DFT results

compound & space group & case & method & remark & calculated bandgap [eV] \\
\hline
(11-20)-oriented Zn₄RhIrSi₂ surface & P-6m2, No. 187 & thickness t = 4.0 Å & DFT-LDA & - & 0.0 \\
(001)-oriented CrZrB surface & P4/nmm, No. 129 & thickness t = 6.7 Å & HSE06 hybrid DFT & - & 0.0 \\
Mg2ZnN2 & C2/m & (100) surface, 4.6 Å film & r²SCAN+D3(BJ)-ATM & doubtful: so small a gap may close between the k-points & 0.0 \\
(10-10)-oriented Ga₂Cu₃Mg surface & P6₃/mmc, No. 194 & thickness t = 3.6 Å & HSE06 hybrid DFT & - & 0.0 \\